First-principles data

Calculations on Zn₂Ge₂P₃Sb (space group C2, monoclinic) with r²SCAN yield a volume of 21.8 Å³/atom.
Calculations on HfZnIn₂ (space group P4/mmm, tetragonal) with optB86b-vdW yield a volume of 19.7 Å³/atom.